Task: estimate the r2SCAN+rVV10 result for molybdenum dioxydifluoride (MoO2F2) (R3).
Answer: net magnetization 0.00 Bohr magnetons per atom

Q: What does DFT-r2SCAN give for Hg3 Mg1 Na2 Tl3 (P63/mcm)?
A: The crystallographic density D_x is 9.20 g cm⁻³, the E_compound − E_competing phases is 58 meV atom⁻¹, the E_coh per atom is 1.40 eV/atom and the D(E_F) is 0.35 per eV per atom.

Q: What does optB86b-vdW give for Cl1 I1 O2 Tb2 (P4mm)?
A: The formation energy from the elements is -3.09 eV/atom.

Q: What does DFT-PBEsol give for CsAuS3 (P21/c)?
A: The crystallographic density D_x is 4.91 g cm⁻³.